{"formula": "ErGa6", "sg": "P4/nbm", "xc": "DFT (r2SCAN)", "r2SCAN plasma frequency [eV]": 4.77, "r2SCAN electron-phonon resistivity at 77 K in the Ziman approximation [uOhm cm]": 5.45, "r2SCAN Drude scattering time τ at room temperature [fs]": 8.5, "temperature coefficient of resistivity (TCR) due to electron-phonon scattering at room temperature, calculated with r2SCAN [% per K]": 0.343, "electrical resistivity anisotropy ratio (max/min)": 2.43, "phonon-limited electrical resistivity at room temperature in the lowest-resistivity direction [uOhm cm]": 20.31}
{"formula": "orthorhombic Tl2SrTiS4", "sg": "No. 18", "xc": "r²SCAN+rVV10", "bulk modulus [GPa]": 34}
{"formula": "Y3Ni2B2N3", "sg": "I4/mmm", "case": "spin-orbit: if heavy", "xc": "isotropic Eliashberg theory in r²SCAN", "superconducting critical temperature T_c from the isotropic Eliashberg equations [K]": 1.0}
{"formula": "rhombohedral Ba2NbSbO6", "sg": "No. 146", "xc": "DFT (r2SCAN)", "heat of formation [eV per atom]": -2.7}